1. interstitial H in amorphous In-Hf oxide (In:Hf = 5:1), mean over samples, Fermi level at the conduction band minimum, against ½H2: HISS (remark: a learned potential made the glass; the activation energy is too high, to judge by measurements on In-Ga-Zn oxides) sum of the lowest formation energy and the long-range migration barrier, charge +1 0.64 eV
2. interstitial hydrogen in amorphous InGaZnO₄ quenched at 270 K/ps, mean over samples, Fermi level at the conduction band minimum, against ½H2: HSE06 (remark: a learned potential made the glass; the activation energy is too high, to judge by measurements) sum of the lowest formation energy and the long-range migration barrier, charge +1 0.22 eV
3. hydrogen interstitial defect in amorphous In-Ga-Zn oxide of metal composition In:Ga:Zn = 2:2:1, mean over samples, Fermi level at the conduction band minimum, against ½H2: HSE06 (remark: a learned potential made the glass; the activation energy is too high, to judge by measurements) sum of the lowest formation energy and the long-range migration barrier, charge +1 0.21 eV
4. hydrogen interstitial defect in amorphous In-W-Zn oxide of metal composition In:W:Zn = 3:1:2, mean over samples, Fermi level at the conduction band minimum, against ½H2: HSE06 (remark: a learned potential made the glass; the activation energy is too high, to judge by measurements on In-Ga-Zn oxides) sum of the lowest formation energy and the long-range migration barrier, charge +1 0.61 eV